{"formula": "chromium tantalate", "sg": "I4₁md", "case": "(110) facet, film thickness 4.6 Å", "xc": "DFT (PBEsol)", "ionization energy [eV]": 5.74}
{"formula": "InGaSSe", "sg": "R3m", "case": "sheet, 1 layer", "xc": "PBE+D3(BJ)", "ionization energy [eV]": 5.86}
{"formula": "aluminum nitride", "sg": "F4̄3m", "case": "(110) facet, film thickness 9.3 Å", "xc": "MS2", "ionization energy [eV]": 5.71, "observed": "AlN (P63mc): ionisation energy = 9.5 eV (air-exposed epitaxial film, unchanged after sputter and anneal, synchrotron ARUPS)"}
{"formula": "Bi₂SbAsSeTe₅", "sg": "Pm", "case": "2D slab, 2L", "xc": "DFT (LDA)", "remark": "doubtful", "ionization energy [eV]": 5.09}
{"formula": "SiCO₄", "case": "(010)-oriented film, thickness: approx. 8 Å, indexing: ordered cell, substitution: Se for outermost O", "xc": "DFT (PBE)", "ionization energy [eV]": 5.97}
{"formula": "K4ZnP2", "sg": "R-3m", "case": "(11-20) surface, 8.4 Å film", "xc": "DFT (PBE)", "ionization energy [eV]": 2.15}
{"formula": "SnSSe", "sg": "P3̄m1", "case": "2D slab, 2L", "xc": "PBE+D3(BJ)+SOC", "ionization energy [eV]": 5.94}
{"formula": "Ga2AlN3", "sg": "P3m1", "case": "(11-20) surface, 9.5 Å film", "xc": "r2SCAN+rVV10", "ionization energy [eV]": 5.95}